Computed values

compound; system; theory; remark; interatomic distance between bonded N and Si atoms [Å]; distance from N to the nearest B atom of the adsorbate [Å]; d_max(N–B) to the adsorbate [Å]
pristine β-Si3N4(0001); "surface N atom (bonded to 2 Si, and to 2 B of the adsorbate; 0.1 Å below the adsorbate-free surface's top heavy atom) beside reacted B2H6 (split into B2H5 (on N and Si) and H (on Si)), surface concentration Γ = 0.67 nm⁻²"; r²SCAN+rVV10; "the surface is metastable, as it has a lower form; other products may be lower"; 1.83; 1.54; 1.59